According to r2SCAN+rVV10, SiMe3(NH2) adsorbed on α-cristobalite SiO2(101) with 4.9 single silanols per nm² (coverage 0.61 per nm², intact) has a deformation energy of the substrate of 0.32 eV, a molecular deformation energy on adsorption of 0.05 eV, an adsorbate-slab interaction energy, excluding deformation energies of -1.26 eV and a non-local van der Waals contribution to the adsorption energy of -0.26 eV.

At the r2SCAN+rVV10 level, N2 adsorbed on Si(100)-(2×1), with one OH and one H on each dimer, and every OH on the same side of the row (coverage 0.85 per nm², intact) shows a deformation energy of the substrate of 0.02 eV, a molecular deformation energy on adsorption of 0.00 eV, an adsorbate-slab interaction energy, excluding deformation energies of -0.15 eV, a non-local van der Waals contribution to the adsorption energy of -0.07 eV, a ΔZPVE upon adsorption of 0.02 eV and a maximum harmonic frequency of the adsorbate of 2432 cm-1.

According to r2SCAN+rVV10, NH3 adsorbed on GaN(0001), with H on three in four of the top Ga atoms (coverage 0.95 per nm², intact) (remark: the slab has an unscreened polarization field) has a deformation energy of the substrate of 0.28 eV, a molecular deformation energy on adsorption of 0.01 eV, an adsorbate-slab interaction energy, excluding deformation energies of -2.30 eV, a non-local van der Waals contribution to the adsorption energy of -0.17 eV, a ΔZPVE upon adsorption of 0.13 eV and a maximum harmonic frequency of the adsorbate of 3499 cm-1.

At the r2SCAN+rVV10 level, HN(CH3)2 on clean Ni(111) (coverage 1.20 per nm², intact) shows a deformation energy of the substrate of 0.12 eV, a molecular deformation energy on adsorption of 0.03 eV, an adsorbate-slab interaction energy, excluding deformation energies of -1.48 eV and a non-local van der Waals contribution to the adsorption energy of -0.36 eV.

At the r2SCAN+rVV10 level, SiH3(NEt2) adsorbed on bare monoclinic HfO2(-111) (coverage 0.76 per nm², intact) shows a deformation energy of the substrate of 1.24 eV, a molecular deformation energy on adsorption of 2.39 eV, an adsorbate-slab interaction energy, excluding deformation energies of -5.53 eV and a non-local van der Waals contribution to the adsorption energy of -0.67 eV.

According to r2SCAN+rVV10, atomic F adsorbed on bare monoclinic WO3(001) (coverage 0.92 per nm²) (remark: a self-trapped state could be lower; the gap nearly closes, so it's sensitive to the cell and method) has a deformation energy of the substrate of 0.98 eV, an adsorbate-slab interaction energy, excluding deformation energies of -2.67 eV, a non-local van der Waals contribution to the adsorption energy of -0.14 eV, a ΔZPVE upon adsorption of 0.06 eV and a maximum harmonic frequency of the adsorbate of 578 cm-1.

According to r2SCAN+rVV10, AlEt3 adsorbed on fluorinated α-Al2O3(0001), with 15.3 bridging F per nm² (coverage 0.73 per nm², intact) has a deformation energy of the substrate of 0.01 eV, a molecular deformation energy on adsorption of 0.01 eV, an adsorbate-slab interaction energy, excluding deformation energies of -0.59 eV and a non-local van der Waals contribution to the adsorption energy of -0.43 eV.

According to r2SCAN+rVV10, HI adsorbed on the clean W(110) surface (coverage 0.88 per nm², intact) (remark: at best metastable, as a reacted form is lower in r2SCAN+rVV10) has a deformation energy of the substrate of 0.07 eV, a molecular deformation energy on adsorption of 0.07 eV, an adsorbate-slab interaction energy, excluding deformation energies of -1.12 eV, a non-local van der Waals contribution to the adsorption energy of -0.31 eV, a ΔZPVE upon adsorption of 0.03 eV and a maximum harmonic frequency of the adsorbate of 1686 cm-1.

At the r2SCAN+rVV10 level, atomic F adsorbed on hydroxylated bixbyite In2O3(111), with 3.4 bridging OH per nm² (coverage 0.56 per nm²) (remark: the gap nearly closes, so it's sensitive to the cell and method) shows a deformation energy of the substrate of 0.72 eV, an adsorbate-slab interaction energy, excluding deformation energies of -3.08 eV, a non-local van der Waals contribution to the adsorption energy of -0.07 eV, a ΔZPVE upon adsorption of 0.05 eV and a maximum harmonic frequency of the adsorbate of 464 cm-1.

According to r2SCAN+rVV10, NH2 on Si0.5Ge0.5(100) whose Si–Ge dimers carry OH on Si and H on Ge, alternating sides along the row (coverage 0.82 per nm², intact) (remark: one random arrangement of the alloy; at best metastable, as a reacted form is lower in r2SCAN+rVV10; a bond of the surface opens) has a deformation energy of the substrate of 2.45 eV, a molecular deformation energy on adsorption of 0.04 eV, an adsorbate-slab interaction energy, excluding deformation energies of -4.63 eV, a non-local van der Waals contribution to the adsorption energy of -0.13 eV, a ΔZPVE upon adsorption of 0.17 eV and a maximum harmonic frequency of the adsorbate of 3597 cm-1.

According to r2SCAN+rVV10, dimethylaluminum chloride on clean TiN(100) (coverage 0.86 per nm², intact) has a deformation energy of the substrate of 0.31 eV, a molecular deformation energy on adsorption of 0.79 eV, an adsorbate-slab interaction energy, excluding deformation energies of -3.50 eV and a non-local van der Waals contribution to the adsorption energy of -0.49 eV.

At the r2SCAN+rVV10 level, BCl3 adsorbate on a clean bixbyite Y2O3(111) slab (coverage 0.52 per nm², intact) (remark: at best metastable, as a reacted form is lower in r2SCAN+rVV10) shows a deformation energy of the substrate of 0.81 eV, a molecular deformation energy on adsorption of 2.68 eV, an adsorbate-slab interaction energy, excluding deformation energies of -6.95 eV, a non-local van der Waals contribution to the adsorption energy of -0.33 eV, a ΔZPVE upon adsorption of 0.02 eV and a maximum harmonic frequency of the adsorbate of 1151 cm-1.

According to r2SCAN+rVV10, thiophene adsorbed on bare CoSi2(111), ending in a Si-Co-Si trilayer (coverage 0.91 per nm², intact) has a deformation energy of the substrate of 0.30 eV, a molecular deformation energy on adsorption of 2.20 eV, an adsorbate-slab interaction energy, excluding deformation energies of -3.96 eV and a non-local van der Waals contribution to the adsorption energy of -0.48 eV.

At the r2SCAN+rVV10 level, Ti(OiPr)4 adsorbed on 4H-SiC(0001), with one H on each top Si atom (coverage 0.64 per nm², intact) shows a deformation energy of the substrate of 0.01 eV, a molecular deformation energy on adsorption of 0.02 eV, an adsorbate-slab interaction energy, excluding deformation energies of -0.76 eV and a non-local van der Waals contribution to the adsorption energy of -0.63 eV.

At the r2SCAN+rVV10 level, Ru(EtCp)2 adsorbed on bare Cu(111) (coverage 0.67 per nm², intact) shows a deformation energy of the substrate of 0.01 eV, a molecular deformation energy on adsorption of 0.03 eV, an adsorbate-slab interaction energy, excluding deformation energies of -1.11 eV and a non-local van der Waals contribution to the adsorption energy of -0.71 eV.

According to r2SCAN+rVV10, EtNH2 adsorbed on bare C54-TiSi2(001) (coverage 0.64 per nm², intact) (remark: the thin slab distorts; the surface is metastable, as it has a lower form) has a deformation energy of the substrate of 0.06 eV, a molecular deformation energy on adsorption of 0.01 eV, an adsorbate-slab interaction energy, excluding deformation energies of -1.62 eV and a non-local van der Waals contribution to the adsorption energy of -0.24 eV.

According to r2SCAN+rVV10, SiHMe3 adsorbed on bare NiAl(110) (coverage 1.08 per nm², intact) has a deformation energy of the substrate of 0.11 eV, a molecular deformation energy on adsorption of 0.06 eV, an adsorbate-slab interaction energy, excluding deformation energies of -0.73 eV and a non-local van der Waals contribution to the adsorption energy of -0.34 eV.

According to r2SCAN+rVV10, SF6 adsorbed at the a-Si3N4 surface with 4.3 nm⁻² NH2 and 4.3 nm⁻² NH (coverage 0.86 per nm², intact) (remark: one small patch, and a learned potential made the glass; the surface is metastable, as it has a lower form) has a deformation energy of the substrate of 0.01 eV, a molecular deformation energy on adsorption of 0.00 eV, an adsorbate-slab interaction energy, excluding deformation energies of -0.32 eV and a non-local van der Waals contribution to the adsorption energy of -0.24 eV.

At the r2SCAN+rVV10 level, SiH2(NMe2)2 adsorbed on bare Ru(0001) (coverage 0.99 per nm², intact) (remark: at best metastable, as a reacted form is lower in r2SCAN+rVV10) shows a deformation energy of the substrate of 0.02 eV, a molecular deformation energy on adsorption of 0.15 eV, an adsorbate-slab interaction energy, excluding deformation energies of -1.34 eV and a non-local van der Waals contribution to the adsorption energy of -0.68 eV.

At the r2SCAN+rVV10 level, TiCl4 adsorbed on fluorinated rutile TiO2(110), with 5.2 terminal F and 5.2 bridging F per nm² (coverage 0.87 per nm², intact) (remark: the surface is metastable, as it has a lower form) shows a deformation energy of the substrate of 0.01 eV, a molecular deformation energy on adsorption of 0.02 eV, an adsorbate-slab interaction energy, excluding deformation energies of -0.41 eV, a non-local van der Waals contribution to the adsorption energy of -0.29 eV, a ΔZPVE upon adsorption of 0.01 eV and a maximum harmonic frequency of the adsorbate of 499 cm-1.

At the r2SCAN+rVV10 level, SiH3(NiPr2) adsorbed on the clean Co(0001) surface (coverage 1.19 per nm², intact) (remark: at best metastable, as a reacted form is lower in r2SCAN+rVV10) shows a deformation energy of the substrate of 0.01 eV, a molecular deformation energy on adsorption of 0.14 eV, an adsorbate-slab interaction energy, excluding deformation energies of -1.00 eV and a non-local van der Waals contribution to the adsorption energy of -0.64 eV.

According to r2SCAN+rVV10, MeOH adsorbed on bare θ-TaN(0001), ending in Ta (coverage 1.12 per nm², intact) (remark: the surface is metastable, as it has a lower form; at best metastable, as a reacted form is lower in r2SCAN+rVV10) has a deformation energy of the substrate of 0.10 eV, a molecular deformation energy on adsorption of 0.04 eV, an adsorbate-slab interaction energy, excluding deformation energies of -1.26 eV, a non-local van der Waals contribution to the adsorption energy of -0.23 eV, a ΔZPVE upon adsorption of 0.04 eV and a maximum harmonic frequency of the adsorbate of 3640 cm-1.

At the r2SCAN+rVV10 level, MeOH adsorbed on bare AlN(10-10) (coverage 1.08 per nm², intact) (remark: at best metastable, as a reacted form is lower in r2SCAN+rVV10) shows a deformation energy of the substrate of 0.11 eV, a molecular deformation energy on adsorption of 0.07 eV, an adsorbate-slab interaction energy, excluding deformation energies of -1.81 eV, a non-local van der Waals contribution to the adsorption energy of -0.18 eV, a ΔZPVE upon adsorption of 0.07 eV and a maximum harmonic frequency of the adsorbate of 3627 cm-1.

According to r2SCAN+rVV10, SiMe3Cl adsorbed on bare β-Ga2O3(010) (coverage 0.73 per nm², intact) (remark: the surface is metastable, as it has a lower form; at best metastable, as a reacted form is lower in r2SCAN+rVV10) has a deformation energy of the substrate of 0.19 eV, a molecular deformation energy on adsorption of 0.11 eV, an adsorbate-slab interaction energy, excluding deformation energies of -1.46 eV and a non-local van der Waals contribution to the adsorption energy of -0.39 eV.